Computed values

w-Al0.67Sc0.33N with mutually compensating cation and nitrogen vacancies (2.08% and 2.08% of the respective sublattices), stress-free, one quasi-random Al31Sc16N47 cell; LDA (remark: the same calculation in r2SCAN+rVV10 missed its lab check); ε∞ (E ⊥ c): 5.45; extraordinary component of the high-frequency dielectric tensor, E ∥ c: 5.82
monolayer puckered SnSe (free-standing) containing C_Se; r²SCAN+rVV10 (remark: not checked against measurements); formation energy when neutral (from graphite and solid Se): 4.60 eV
the reaction NH2N* → NH2* + N* on Ru(0001); harmonic transition-state theory on RPBE//rev-vdW-DF2; base-10 logarithm of the forward reaction rate constant in s⁻¹ at 200 °C: 8.9; base-10 logarithm of the forward reaction rate constant in s⁻¹ at 300 °C: 9.7; base-10 logarithm of the forward reaction rate constant in s⁻¹ at 400 °C: 10.3; 300 °C reverse rate constant per site at unit coverages, log10(k/s⁻¹): -4.4
protolytic elimination of HI from SiH2I2 + HCl to form SiH2ClI in the gas phase; ωB97M-V//ωB97X-D3(BJ); molar reaction enthalpy Δ_rH at T = 298 K: -15.5 kJ/mol; Gibbs free energy change for the reaction at 100 °C and 1 bar: -18.4 kJ/mol; Gibbs free energy change for the reaction at 200 °C and 1 bar: -19.3 kJ/mol; Gibbs free energy change for the reaction at 300 °C and 1 bar: -20.2 kJ/mol; Gibbs free energy change for the reaction at 400 °C and 1 bar: -21.1 kJ/mol
zinc-blende GeSi (space group F-43m, no. 216), point defect Mg(Si), ordered model, charge -2, no free-carrier scattering; r²SCAN + T-matrix and Boltzmann transport (remark: this method missed its lab check on dopants that give free carriers; the change in the bonds probably reaches beyond the atoms calculated; the real, disordered material conducts heat much less well); phononic thermal conductivity at 300 K with 1 × 10¹⁷ defects per cubic centimeter: 127 W/m-K; lattice thermal conductivity at 300 K for a defect concentration of 1 × 10¹⁸ cm⁻³: 123 W/m-K; κ_L at 300 K with 1 × 10¹⁹ defects/cm³: 97.6 W/m-K; lattice thermal conductivity at 300 K for a defect concentration of 1 × 10²⁰ cm⁻³: 49.7 W/m-K; κ_lat(300 K) at a defect concentration of 1×10²¹ cm⁻³: 18.2 W/m-K
free-standing (111) slab of monoclinic (P21/c) Hf0.5Zr0.5O2 with 5 cation layers, Hf and Zr in alternate planes, with 2 × (O replaced by 2 F) on each face per 49 Å² cell; r²SCAN+rVV10 (remark: not checked against measurements); average bond length d_avg of O coordinated to 4 metal atoms at the surface with lower E_vac: 2.19 Å; average Bader charge of 4-fold cation-coordinated oxygen at the lower-vacuum-level surface: -1.35 e
clean RuAl(110) surface after uptake of 8.0 O atoms/nm², removal of one surface atom as RuO4(g), 1.00 nm² cell; r²SCAN+rVV10 (remark: not checked against measurements; a rebuilt layer, which a real surface needn't reach; an upper bound; r2SCAN+rVV10's magnetism here may be an artefact); removal energy at the easiest site found, with any ligands taken from the surface: 14.71 eV
Janus 2H WSSe monolayer (no substrate) with substitutional Nb_W; HSE06 (remark: the spin is unsure; such sites, shapes and spins missed their lab check); total spin magnetisation (q = +1): 2 μ_B